Computed values

formula & symmetry & case & functional & remark & result \\
\hline
vanadium oxide (V$_2$O$_5$) & - & freestanding sheet & PBEsol+U & - & ionization potential 8.8 eV \\
ordered CdS$_{0.5}$Se$_{0.5}$ & P$\bar{4}$m2 & - & r²SCAN & without LO-TO splitting & maximum zone-center phonon frequency (no LO-TO splitting) 250 cm^-1 \\